compound & space group & system & functional & remark & maximum zone-center phonon frequency (no LO-TO splitting) [cm-1] & measured \\
\hline
MgLaAgP$_{2}$ & P3m1, trigonal & - & DFT-r2SCAN & without LO-TO splitting & 310 & - \\
VSi2 & Fddd & on the lattice of TiSi2 & MACE-MPA-0 (machine-learned potential) & without LO-TO splitting & 310 & - \\
AuGaSnS$_{4}$ & I-4, tetragonal & same cell size and shape as AgGaSnS$_{4}$ & DFT-PBEsol & without LO-TO splitting & 340 & - \\
Ti$_{2}$C & R-3m, rhombohedral & - & DFT-r2SCAN & without LO-TO splitting & 639 & - \\
D03 Fe$_{3}$Ge & - & - & DFT-PBEsol & without LO-TO splitting & 268 & - \\
HfTaIn$_{4}$ & P4/mmm, tetragonal & (001) in-plane biaxial strain of -2% & DFT-PBEsol & without LO-TO splitting & 171 & - \\
AgBiOSe & P4/nmm, tetragonal & (110) in-plane biaxial strain of +1.5% & SevenNet-l3i5+D3(BJ) (machine-learned potential) & without LO-TO splitting & 437 & - \\
Y$_{2}$NBi & P4/nmm, tetragonal & (110) in-plane biaxial strain of -1% & DFT-PBEsol & without LO-TO splitting & 510 & - \\
SnHgS$_{2}$ & P3m1, trigonal & - & DFT-PBEsol & without LO-TO splitting & 345 & - \\
Ru$_{5}$Rh$_{3}$ & Amm2, orthorhombic & - & DFT-PBEsol & without LO-TO splitting & 253 & - \\
CdTl4P4S & R3m & - & DFT-PBEsol & without LO-TO splitting & 305 & - \\
ZrS3 & P21/m & -1.5% uniaxial strain along [010] & GFN1-xTB (tight binding) & doubtful: it relaxed to a cell whose proportions differ from the given one's by over 8%; without LO-TO splitting & 481 & unstrained ZrS3 (P21/m): highest zone-centre phonon = 527 cm⁻¹ (298 K, Ag mode, Raman) \\
BaCrNiAs$_{2}$ & I-4m2, tetragonal & P = 16 GPa & DFT-PBEsol & without LO-TO splitting & 362 & - \\
NbRh3 & Pm-3m & -1.5% biaxial strain in the (110) plane & DFT-r2SCAN & without LO-TO splitting & 241 & - \\
TiPdGe & P-6m2 & - & SevenNet-l3i5 (machine-learned potential) & without LO-TO splitting & 237 & - \\
CaMgAgAuGa & C222$_{1}$, orthorhombic & - & DFT-PBEsol & without LO-TO splitting & 264 & - \\